Simulation summary

1. (010) orthorhombic Zr5Ir3Au7 surface (Cmcm): r²SCAN WF 4.87 eV